Formula & System & Theory & Remark & Energy difference from the wurtzite phase, E − E_wurtzite [meV per formula unit] \\
\hline
B3-type AlN with cation-site occupancies of 12.5% Ga and 12.5% La & stress-free, one quasi-random Al36Ga6La6N48 cell & r2SCAN+rVV10 & not checked against measurements & 28.5 \\
zinc blende BeO with Mg on 41.7% of the cation sites & stress-free, one quasi-random Be28Mg20O48 cell & r2SCAN & not checked against measurements & 38.2 \\
rock salt AlN with Mg on 25% of the cation sites and Hf on 25% of the cation sites & stress-free, one quasi-random Al24Mg12Hf12N48 cell & r2SCAN & the same calculation in r2SCAN+rVV10 missed its lab check & -59.3 \\
AlN in the NaCl (B1) structure containing 4.17% lithium and 4.17% phosphorus on the metal sites & stress-free, one quasi-random Al44Li2P2N48 cell & LDA & the same calculation in r2SCAN+rVV10 missed its lab check & 212.7 \\
Al0.75Sc0.25N in the NaCl (B1) structure containing 8.33% calcium and 8.33% hafnium on the metal sites & stress-free, one quasi-random Al28Sc12Hf4Ca4N48 cell & HSE06 on r2SCAN+rVV10 geometries & the same calculation in r2SCAN+rVV10 missed its lab check & 114.2 \\
B3-type GaN with cation-site occupancies of 12.5% Sr and 12.5% Zr & stress-free, one quasi-random Ga36Sr6Zr6N48 cell & HSE06 on r2SCAN+rVV10 geometries & not checked against measurements; sensitive to the k-mesh or electronic state & 48.2 \\
layered hexagonal (held flat) ZnO with Na on 8.33% of the cation sites and Al on 8.33% of the cation sites & stress-free, one quasi-random Zn40Na4Al4O48 cell & PBEsol & not checked against measurements & 76.2 \\
rock salt ZnO with Li on 16.7% of the cation sites and Ga on 16.7% of the cation sites & stress-free, one quasi-random Zn32Li8Ga8O48 cell & LDA & the same calculation in r2SCAN+rVV10 missed its lab check & 80.6 \\
layered hexagonal (held flat) ZnO with Sn on 2.08% of the cation sites and compensating vacancies on 2.08% of the cation sites & stress-free, one quasi-random Zn46SnO48 cell & HSE06 on r2SCAN+rVV10 geometries & not checked against measurements & 97.2 \\
zinc blende GaN with Be on 8.33% of the cation sites and Ti on 8.33% of the cation sites & stress-free, one quasi-random Ga40Be4Ti4N48 cell & r2SCAN+rVV10 & not checked against measurements & 2.4 \\
layered hexagonal (held flat) ZnS with Cd on 33.3% of the cation sites & stress-free, one quasi-random Zn32Cd16S48 cell & HSE06 on r2SCAN+rVV10 geometries & not checked against measurements & 290.4 \\
B3-type AlN with cation-site occupancies of 16.7% Be and 16.7% Ti & stress-free, one quasi-random Al32Be8Ti8N48 cell & PBEsol & not checked against measurements & 40.7 \\